SrGaCmO4 [I4mm]
functional: r²SCAN
absolute local spin moment on curium including SOC: 6.23 μ_B

Ra2LaCu2TaO8 [P4/mmm]
functional: r²SCAN
absolute local spin moment on Cu including SOC: 0.50 μ_B

KPtO2 [Cmcm, No. 63]
functional: r²SCAN
absolute local spin moment on Pt including SOC: 0.24 μ_B
absolute local spin moment on O including SOC: 0.19 μ_B

W8Mo2Fe [C2/m, No. 12]
functional: r²SCAN
absolute local spin moment on Fe including SOC: 2.68 μ_B

Na3TlNp2Te6 [C2/m, No. 12]
functional: r2SCAN+rVV10
absolute local spin moment on Np including SOC: 3.13 μ_B

Ca2PaPuN4 [P2/m]
functional: r²SCAN
absolute local spin moment on Pu including SOC: 4.01 μ_B
spin contribution to the total magnetic moment with SOC: 4.81 μB per formula unit

Fr3Os2O8 [R-3m, No. 166]
functional: r²SCAN
absolute local spin moment on Os including SOC: 0.48 μ_B
spin contribution to the total magnetic moment with SOC: 2.93 μB per formula unit

Cs4PuO5 [I4, No. 79]
functional: r2SCAN+U
absolute local spin moment on Pu including SOC: 1.73 μ_B

EuNp(PO4)2 [P-1, No. 2]
functional: r²SCAN
absolute local spin moment on Eu including SOC: 6.31 μ_B
absolute local spin moment on Np including SOC: 3.02 μ_B
spin contribution to the total magnetic moment with SOC: 9.84 μB per formula unit

AuSe2Br6 [P-1, No. 2]
functional: r2SCAN+rVV10
absolute local spin moment on Au including SOC: 0.23 μ_B

Cr3Pt12In [P4/mmm, No. 123]
functional: r²SCAN
absolute local spin moment on Cr including SOC: 3.12 μ_B

Pb2VO(AsO4)2 [P21/c, No. 14]
functional: r2SCAN+U
absolute local spin moment on V including SOC: 0.74 μ_B
spin contribution to the total magnetic moment with SOC: 1.00 μB per formula unit

TiTa2Cr [P4/mmm, No. 123]
functional: r²SCAN
absolute local spin moment on Cr including SOC: 0.61 μ_B

TiW [P21/m]
functional: r²SCAN
absolute local spin moment on Ti including SOC: 0.24 μ_B

La8CoAu2 [C2/m]
functional: r²SCAN
absolute local spin moment on Co including SOC: 1.58 μ_B

Na2TlNpBr6 [R3]
functional: r2SCAN+U
absolute local spin moment on Np including SOC: 3.65 μ_B
spin contribution to the total magnetic moment with SOC: 3.88 μB per formula unit

HfMnB4 [Pbam, No. 55]
functional: r²SCAN
absolute local spin moment on Mn including SOC: 1.64 μ_B

LiAc2PtO6 [P21/c]
functional: r²SCAN
absolute local spin moment on Pt including SOC: 0.22 μ_B
spin contribution to the total magnetic moment with SOC: 0.65 μB per formula unit

Ca2CoIrO6 [P-1, No. 2]
functional: r2SCAN+U
absolute local spin moment on Co including SOC: 2.57 μ_B
absolute local spin moment on Ir including SOC: 1.03 μ_B
absolute local spin moment on O including SOC: 0.14 μ_B

Sr2PuBr6 [C2/m, No. 12]
functional: r2SCAN+rVV10
absolute local spin moment on Pu including SOC: 5.34 μ_B
spin contribution to the total magnetic moment with SOC: 5.87 μB per formula unit

EuAu5In [I-4m2, No. 119]
functional: r²SCAN
absolute local spin moment on Eu including SOC: 6.74 μ_B
spin contribution to the total magnetic moment with SOC: 6.96 μB per formula unit

Gd2PdPt3Sn2 [P3m1, No. 156]
functional: r²SCAN
absolute local spin moment on Gd including SOC: 7.06 μ_B
spin contribution to the total magnetic moment with SOC: 14.54 μB per formula unit

Tl3CrF6 [P21/c, No. 14]
functional: r2SCAN+U
absolute local spin moment on Cr including SOC: 2.41 μ_B
spin contribution to the total magnetic moment with SOC: 3.00 μB per formula unit

EuAuIn2 [Cmcm, No. 63]
functional: r²SCAN
absolute local spin moment on Eu including SOC: 6.79 μ_B
spin contribution to the total magnetic moment with SOC: 6.98 μB per formula unit